Computed values

[HSE06 hybrid DFT] Na8SrZnW2N8 (C2): calculated energy gap = 2.7 eV
[HSE06 hybrid DFT] BaCoS2 (P21/m): calculated energy gap = 2.1 eV
[HSE06 hybrid DFT] PbMg8Si7F48 (R-3): calculated energy gap = 6.4 eV
[HSE06 hybrid DFT] Bi6Ti4O17 (P1): calculated energy gap = 3.6 eV